Computed values

Crystal; Symmetry; Method; Remark; ΔEf [eV atom⁻¹]
Sr2SnTiO6; Pmm2; r2SCAN meta-GGA; doubtful: it includes the strain energy of another functional's geometry; -2.98
ReMoSSe3; P3m1; r2SCAN+rVV10; doubtful: it includes the strain energy of another functional's geometry; -0.49
VWSe2S2; P3m1, No. 156; DFT-LDA; doubtful: it includes the strain energy of another functional's geometry; -0.71
NiW2 intermetallic; Fm-3m, No. 225; r2SCAN meta-GGA; doubtful: it includes the strain energy of another functional's geometry; 0.83
BaAlBO3F2; P-62c, No. 190; r2SCAN meta-GGA; -; -3.45
SnGeSe4; Cmmm, No. 65; DFT (PBEsol); doubtful: it includes the strain energy of another functional's geometry; -0.04
CdSnO2 (cadmium tin oxide); P4mm, No. 99; DFT-LDA; -; -1.19
ThIrZn intermetallic; P-62m, No. 189; r2SCAN meta-GGA; -; -0.80